Calculated properties

crystal	space group	method	remark	highest phonon wavenumber at q = 0 (without LO–TO splitting) [cm⁻¹]
spinel nickel germanate	-	HSE	without LO-TO splitting	771
ordered AuGaTe1.5Se0.5	C2	N12	without LO-TO splitting	211
CuAlGe	F-43m	GGA-PBEsol	without LO-TO splitting	276
SnSiO4	Cmmm	GGA-PBEsol	without LO-TO splitting	826